DFT results

- rhombohedral MgSe$_6$TeZn$_6$ (No. 160), on the lattice of MgCd6Se6Te: PBEsol calculated band gap 0.00 eV
- tetragonal Co$_2$Cu$_2$NiPt (No. 123), -1% biaxial strain in the (001) plane: r2SCAN lattice constant a 2.574 Å, lattice constant c 10.72 Å, density 11.66 g/cm³, mean distance to the nearest neighbour 2.510 Å, shortest distance from Co to its first shell of neighbours 2.535 Å, longest distance from Co to its first shell of neighbours 2.649 Å
- rhombohedral BaP$_2$Ti (No. 166): PET-OMat-S (machine-learned potential) bulk modulus 69 GPa
- Sr2LaFe2RuO9 (P-3m1): HSE06 energy of formation -2.25 eV/atom
- orthorhombic NiPd$_2$Sc$_6$Zn$_3$ (No. 65): PET-OMat-S (machine-learned potential) volume 18.1 Å³/atom
- Ta2Ti3Ni (R-3m): r2SCAN density of states within about 0.2 eV of the Fermi level 0.897 states/eV per atom, Drude plasma energy (mean over directions) 2.717 eV, Drude plasma energy (in the basal plane) 2.426 eV, Drude plasma energy (along c) 3.222 eV, resistivity times mean free path, ρλ (mean over directions) 17.49 10⁻¹⁶ Ω m², resistivity times mean free path, ρλ (in the basal plane) 21.74 10⁻¹⁶ Ω m²
- tetragonal LiNaO$_4$SiSr (No. 82): OFR2 volume 11.9 Å³/atom
- monoclinic KO$_2$PdRb (No. 12): MACE-MPA-0 (machine-learned potential) energy of formation -1.08 eV/atom
- CuAu2AgIn (P3m1): r²SCAN+rVV10 density of states within about 0.2 eV of the Fermi level 0.278 states/eV per atom
- orthorhombic Al$_3$CuNi$_2$ (No. 65), at 5 GPa: PBEsol (remark: without LO-TO splitting) top optical phonon 363 cm-1
- trigonal AlLaO$_6$W (No. 149): PBEsol bulk modulus 149 GPa
- monoclinic O$_6$Se$_2$Sn (No. 14): SCAN+rVV10 volume 14.6 Å³/atom